compound & space group & case & functional & remark & surface energy [J/m2] \\
\hline
(100)-oriented alpha-PbO2-type germanium dioxide surface & - & 4.4 Å thick layer & revPBE & doubtful: it includes the strain energy of another functional's geometry & 1.01 \\
Sr2Bi & I4/mmm & (100) surface, 10.1 Å film & PBE & doubtful: it includes the strain energy of another functional's geometry & 0.43 \\
(001)-oriented ordered CoGe0.5Si0.5 surface & P21 & 9.0 Å thick layer & r2SCAN & doubtful: it includes the strain energy of another functional's geometry & 2.01 \\
TaMo & Cmmm & (100) surface, 9.7 Å film & PET-OMAD-S (machine-learned potential) & - & 3.35 \\